Compound & Space group & Theory & Result \\
\hline
BiCoSe & Pmn2$_{1}$, No. 31 & HSE06 hybrid DFT & sizes of the largest moments within atomic spheres (Co) 1.13 μB \\
K$_{3}$Pt$_{2}$S$_{4}$ & Cmcm, No. 63 & r2SCAN+rVV10 & field gradient Vzz (S) -6.71 ×10²¹ V/m²; field gradient's asymmetry (S) 0.72; quadrupole coupling size (S) 11.3 MHz; highest NQR line (S) 6.11 MHz \\
TiNb$_{4}$Al & P2$_{1}$/m, No. 11 & r2SCAN meta-GGA & width of hyperbolic range 0.00 eV; mean interband ε2 from 800 to 2500 nm 61 \\
ZrAg2 & Cmcm & r2SCAN meta-GGA & mean Bader charge (Zr) 1.39 e; mean Bader charge (Ag) -0.69 e \\
Gd(IO$_{3}$)$_{3}$ & P2$_{1}$/c, No. 14 & r2SCAN meta-GGA & magnetisation 0.41 T \\
Ti$_{2}$Ni$_{21}$B$_{6}$ & Fm$\bar{3}$m, No. 225 & r2SCAN meta-GGA & hydrostatic bulk modulus 248 GPa \\
Rb2U3IrO12 & R-3m & r2SCAN meta-GGA & mean Bader charge (Rb) 0.93 e; mean Bader charge (U) 3.01 e; mean Bader charge (Ir) 2.00 e; mean Bader charge (O) -1.07 e \\
LaTiOsO6 & P312 & r2SCAN meta-GGA & mean electron effective mass 20.00 electron masses \\
Na$_{2}$LiCuTe$_{2}$ & Ibam, No. 72 & HSE06 hybrid DFT & calculated band gap 2.3 eV \\
SrMnF$_{6}$ & R$\bar{3}$m, No. 166 & r2SCAN+U & quadrupole coupling size (Mn) 4.07 MHz; highest NQR line (Mn) 1.22 MHz; field gradient Vzz (F) 13.4 ×10²¹ V/m²; field gradient's asymmetry (F) 0.34 \\
CrIr & Pnma, No. 62 & r2SCAN meta-GGA & formation energy -0.2 eV per atom \\
Rb$_{2}$HgTiS$_{4}$ & Fddd, No. 70 & r2SCAN+rVV10 & electrons per atom (filled shells, Rb 4p) 6.0; band centre from the valence band top (filled shells, Rb 4p) -10.67 eV; electrons per atom (filled shells, Hg 5d) 9.9; band centre from the valence band top (filled shells, Hg 5d) -6.79 eV; electrons per atom (filled shells, Ti 3d) 2.7; electrons per atom (filled shells, S 3p) 4.9 \\
Cu$_{6}$OF$_{11}$ & Amm2, No. 38 & r2SCAN meta-GGA & volume 12 Å³ per atom \\
Cu2ZnSiTe2S2 & Fmm2 & r2SCAN meta-GGA & electron density of states mass 0.33 m_e; effective density of conduction states at 300 K 4.7e+18 per cm³; distance to the next conduction band 1.57 eV; hole mass 0.51 m_e; hole density of states mass 0.88 m_e; effective density of valence states at 300 K 2.1e+19 per cm³ \\
KNbSiO5 & C2/c & r2SCAN shifted to the HSE06 gap & onset of direct absorption at 1 per μm 4.46 eV; calculated onset above band gap 0.16 eV; onset of direct absorption at 10 per μm 4.81 eV; direct absorption at 589 nm 0.00 per μm; efficiency of an ideal solar cell 0.5 μm thick by direct absorption 0.0 % \\
C49 TiGe$_{2}$ & - & r2SCAN meta-GGA & plasma frequency 2.96 eV; rms Fermi velocity 4.49 ×10⁵ m/s; resistivity times mean free path 26.7 ×10⁻¹⁶ Ω m²; lowest plasma frequency 1.91 eV; highest plasma frequency 3.43 eV; resistivity times mean free path along best axis 20.4 ×10⁻¹⁶ Ω m² \\